Task: estimate the r²SCAN result for the (101) facet of Sm2BeGa2O7 (samarium beryllium gallium oxide) (space group #113) (remark: 4f levels left out).
Answer: ionization energy 6.2 eV

Q: What does r²SCAN give for the (10-11) facet of SrNb2O6 (strontium niobium oxide) (space group #162)?
A: The ionization energy is 7.4 eV.

Q: What does r2SCAN+U+rVV10 give for a (10-10)-oriented CuSiO3 surface (space group #176)?
A: The ionization energy is 6.9 eV.

Task: estimate the r²SCAN result for the (110) surface of NbO2Br (space group P4/n).
Answer: ionization energy 7.5 eV

Task: estimate the r²SCAN result for the (0001) facet of TlBiS2 (thallium bismuth sulfide) (space group #166).
Answer: ionization energy 4.4 eV

Task: estimate the r²SCAN result for the (130) facet of CsSrI3 (cesium strontium iodide) (space group #63).
Answer: ionization energy 5.8 eV

Q: What does r²SCAN give for the (111) facet of YSc7O12 (yttrium scandium oxide) (space group #15)?
A: The ionization energy is 6.2 eV.

Q: What does r2SCAN+U give for a (100)-oriented monoclinic WO2 surface (space group #14)?
A: The ionization energy is 4.7 eV.

Q: What does r²SCAN give for the (10-11) surface of LiSrP (space group P63/mmc)?
A: The ionization energy is 2.6 eV.

Task: estimate the r²SCAN result for the (110) facet of Lu2MoO6 (lutetium molybdenum oxide) (space group #15).
Answer: ionization energy 7.9 eV

Task: estimate the r2SCAN+rVV10 result for the (01-1) surface of HgVO3 (space group P-1).
Answer: ionization energy 7.5 eV

Q: What does r2SCAN+rVV10 give for a (0001)-oriented K14Zn3As6O surface (space group #148)?
A: The ionization energy is 2.3 eV.

Q: What does r2SCAN+rVV10 give for the (010) surface of CsRbAl6O4N4 (space group C222)?
A: The ionization energy is 1.2 eV.

Q: What does r²SCAN give for a (10-14)-oriented rhombohedral NdAlO3 surface (remark: 4f levels left out)?
A: The ionization energy is 6.7 eV.